DFT results

With DFT (r2SCAN), we obtain for the (121) surface of LuFe4Si2 (Pnnm) a work function Φ of 4.17 eV. With r²SCAN+rVV10, we obtain for Sn2VO4F (P21/c) a D_calc of 5.76 g/cc, an energy relative to competing phases of 31 meV per atom, an E_coh per atom of 5.21 eV per atom and a DOS at the Fermi level of 0.08 per eV per atom. With DFT (r2SCAN), we obtain for Ti2Ni3Si (P63/mmc) a calculated E_gap of 0.00 eV. Calculations on TcN (Im-3) with DFT (r2SCAN) yield a bulk modulus B_0 of 242 GPa. With DFT (r2SCAN), we obtain for TiTa15Fe32Al16 (Im-3m) a calculated E_gap of 0.00 eV. With DFT (r2SCAN), we obtain for LaSc(BH4)6 (Fm-3) an E_form of -0.31 eV per atom. With r²SCAN+rVV10, we obtain for Cs2MnGaO4(OH)4 (P1) (no spin) a D_calc of 3.62 g/cc and an E_coh per atom of 4.04 eV per atom. Calculations on CaCuMgVSe4 (P-1) with DFT (r2SCAN) yield a cell volume per atom of 22.4 Å³/atom. With hybrid DFT (HSE06), we obtain for Gd2UHfO8 (Pmm2) a calculated E_gap of 2.58 eV. Calculations on NaLaCr2O4 (P4/mmm) with r²SCAN+U yield a bulk modulus B_0 of 100 GPa. Calculations on Pd3Ge2O5 (P2/c) with DFT (r2SCAN) (remark: the magnetic order is undecided) yield a maximum local magnetic moment of 0.41 Bohr magnetons, a saturation magnetisation μ_0M_s of 0.08 T, an abs(P(E_F)) of 47 % and an energy of the lowest non-ferromagnetic order relative to the ferromagnetic state of 0.0 meV per magnetic atom. Calculations on RuN2O7 (P2/m) (no spin) with r²SCAN+rVV10 yield a cell volume per atom of 14.4 Å³/atom. Calculations on FeAgAl2 (Pmmn) with DFT (r2SCAN) yield a D_calc of 6.46 g/cc, an energy relative to competing phases of 96 meV per atom, an E_coh per atom of 3.78 eV per atom and a DOS at the Fermi level of 0.18 per eV per atom. With r²SCAN+rVV10, we obtain for BiInNbTe5 (P63mc) a calculated E_gap of 0.00 eV. With r²SCAN+U+rVV10, we obtain for Tl3MnO6 (Ibca) a D_calc of 9.33 g/cc, an energy relative to competing phases of 51 meV per atom and a DOS at the Fermi level of 0.01 per eV per atom. With DFT (r2SCAN), we obtain for Na2HgO2(110) surface (I4/mmm) a surface energy σ of 0.32 J/m². With r²SCAN+U+rVV10, we obtain for FeWCl6 (P-31m) a calculated E_gap of 1.29 eV. With DFT (r2SCAN), we obtain for Al4O5 (P21/c) (no spin) an E_form of -3.01 eV per atom. Calculations on Ti6CuGa (P4/mmm) with DFT (r2SCAN) yield a net spin moment of 0.01 μB/atom. With DFT (r2SCAN), we obtain for manganese disilicide (I4/mmm) a maximum local magnetic moment of 1.43 Bohr magnetons, a saturation magnetisation μ_0M_s of 0.00 T, an abs(P(E_F)) of 0.00 % and an energy of the lowest non-ferromagnetic order relative to the ferromagnetic state of -19 meV per magnetic atom. With r²SCAN+DMFT at 600 K with a fixed double counting, paramagnetic, we obtain for Ni2Pd5Sb (I4/mmm) (double counting: fixed, bands: r2scan, kelvin: 600) an E_g (DMFT, paramagnetic) of 0.0 eV, a largest long-lived local moment along one axis in paramagnetic DMFT of 0.60 Bohr magnetons and a largest equal-time local moment ⟨m_z²⟩^(1/2) from dynamical mean-field theory (DMFT) of 1.04 Bohr magnetons. Calculations on Ce3HfO8 (Pm-3m) with DFT (r2SCAN) yield a D_calc of 7.91 g/cc, an energy relative to competing phases of 63 meV per atom and an E_coh per atom of 7.09 eV per atom. With DFT (r2SCAN), we obtain for VWCu2 (P-1) a D_calc of 11.45 g/cc, an energy relative to competing phases of 35 meV per atom, an E_coh per atom of 5.11 eV per atom and a DOS at the Fermi level of 0.55 per eV per atom. With r²SCAN+rVV10, we obtain for Mg2(CH2O2N)(BO3) (Ama2) a calculated E_gap of 5.06 eV. Calculations on Bi2NiS4 (R-3m) with r²SCAN+rVV10 yield a calculated E_gap of 0.97 eV. Calculations on LiFe3Co3P4 (P-6m2) (double counting: fixed, kelvin: 600) with PBEsol+DMFT at 600 K with a fixed double counting yield a minimum of the magnetic-ion character at the VBM and at the CBM (DMFT, 0 if gapless or if the gap is set by a wide band) of 0.00 %. Calculations on CuHfTaTe5 (P21/m) (no spin) with r²SCAN+rVV10 yield a D_calc of 7.91 g/cc, an E_coh per atom of 4.49 eV per atom and a DOS at the Fermi level of 0.355 per eV per atom. Experimentally, Sb4O6 (senarmontite, cubic, Fd-3m) has a formation enthalpy of -336.8 kcal/mol, or -1.461 eV/atom. With r²SCAN+rVV10, we obtain for senarmontite (antimony(III) oxide) (no spin) an E_form of -1.45 eV per atom. Calculations on Lu2VO5 (Cmcm) with r²SCAN+U yield a net spin moment of 0.00 μB/atom. Calculations on Cs3SiH3I2 (P3m1) with DFT (r2SCAN) yield a net spin moment of 0.00 μB/atom. Calculations on Y2HfSi (Pbcm) with DFT (r2SCAN) yield a D_calc of 6.33 g/cc, an energy relative to competing phases of 64 meV per atom, an E_coh per atom of 5.31 eV per atom and a DOS at the Fermi level of 0.71 per eV per atom. Calculations on the (10-10) surface of AsF5 (P63/mmc) with r²SCAN+rVV10 yield a surface energy σ of 0.10 J/m².